Simulation summary

r2SCAN on HSE06 geometries gives Ga on In's site next to N on O's site in bixbyite In2O3 (Ia-3) (charge 0, spin 1/2, on the In site with 6 O at a mean 2.19 Å, about C1 symmetry, nucleus: In with 5 O at 2.17 to 2.21 Å and 1 N at 2.25 Å, 2.25 Å from the atom with the most spin) (remark: the isotropic part lacks core polarization) an isotropic ¹¹⁵In hyperfine coupling a of -155 MHz and an axial ¹¹⁵In hyperfine coupling b (A∥ = a + 2b) of 2.25 MHz.